Computed values

| Compound | Case | Theory | Closest As-Ni separation at the solute atom [angstrom] | Closest As-Si separation at the solute atom [angstrom] | net Bader charge of the As solute [e] | Arsenic solute atomic volume from Voronoi analysis [Å3] |
|---|---|---|---|---|---|---|
| As substituting for Si at the (011) twin boundary in MnP-type NiSi | most stable site, one solute atom per 0.66 nm² | r2SCAN | 2.27 | 2.70 | -0.15 | 13.0 |